Simulation summary

formula  space group  system  theory  remark  result
Ba2HfS2Te2  I4/mmm  -  LDA  doubtful: it includes the strain energy of another functional's geometry  enthalpy of formation -1.82 eV/atom
InGaSTe  Pm  +2% biaxial strain in the (001) plane  PBEsol  -  volume 26.6 Å³ per atom
Mn2FeCoAs8  C2/m  -  MACE-MPA-0 (machine-learned potential)  -  enthalpy of formation -0.26 eV/atom
YNiHgGe2  I-4m2  +2.25% biaxial strain in the (001) plane  r²SCAN+rVV10  -  average DOS within approximately ±0.2 eV of the Fermi level 0.265 states/eV per atom; elastic strain energy 7.569 meV atom⁻¹; avg. in-plane stress (+ = tension) 2.754 GPa
Cu3SbTeS3  R3m  -  PBEsol  -  polycrystalline longitudinal sound velocity 4.094 km s⁻¹; speed of sound (shear waves, polycrystal) 1.765 km s⁻¹; Debye temperature (elastic) 215.9 K
K2TlCl3  Immm  -  SevenNet-0 (machine-learned potential)  -  enthalpy of formation -1.73 eV/atom
TiRuNiAl  F-43m  -  HSE06  -  average DOS within approximately ±0.2 eV of the Fermi level 0.590 states/eV per atom; ⟨v_F⟩ 4.191 10⁵ m/s; elastic constant C11 173.1 GPa; elastic constant C12 223.0 GPa; elastic constant C44 119.0 GPa
Cs2MnCl4Br2  I4/mmm  -  rSCAN  -  calculated E_g 0.98 eV
CdHg2Zn3Te6  Pmm2  -  Stillinger-Weber (force field)  -  volume 31.0 Å³ per atom
CaMg5As4  P-3m1  -  LDA  -  enthalpy of formation -0.81 eV/atom
Ta2CrMn2Fe  C2/m  -  PBEsol  without LO-TO splitting  top zone-centre optical mode 364 1/cm
VRh3  Pm-3m  -1.5% uniaxial strain along [111]  HSE06  without LO-TO splitting  top zone-centre optical mode 260 1/cm